DFT results

With GW (G0W0 from LDA), we obtain for wurtzite BeO [P6<sub>3</sub>mc, no. 186] a calculated minimum vertical band gap of 10.70 eV. In the lab, BeO (P63mc) shows a band gap of 10.59 eV (wurtzite).

Calculations on InGa3Se3S [P3m1] (+1.5% uniaxial strain along [0001], other dimensions held) with r²SCAN+rVV10 yield a hole effective mass (harmonic mean over directions) of 0.364 m0.

With CHGNet 0.3.0 (machine-learned potential), we obtain for CdO<sub>8</sub>W<sub>2</sub>Zn [P2, no. 3] (-0.8% axial strain in the [001] direction) a strain-induced change in total energy of 0.291 meV/atom and a tension-positive uniaxial stress of -0.908 GPa.

With DFT (PBE), we obtain for LaNaO<sub>6</sub>Ti<sub>2</sub> [Fm-3m, no. 225] an energy difference ΔE with respect to the P4/mmm phase of 37.40 meV/atom.

Calculations on InO<sub>4</sub>V [P-42<sub>1</sub>m, no. 113] with DFT (PBEsol) yield an enthalpy of formation of -1.92 eV atom⁻¹.

With DFT (PBEsol), we obtain for Ag<sub>3</sub>Au<sub>2</sub>In<sub>5</sub>Sn<sub>2</sub> [Cm, no. 8] ((001) in-plane biaxial strain of +1%) an atomic volume of 21.8 Å³/atom.

Calculations on HgBr2 [P42/nmc] with rev-vdW-DF2 (remark: without LO-TO splitting) yield a top zone-centre optical mode of 161 cm^-1.

With BLYP, we obtain for Nb<sub>2</sub>P<sub>3</sub>Ta [Fdd2, no. 43] an enthalpy of formation of -0.85 eV atom⁻¹.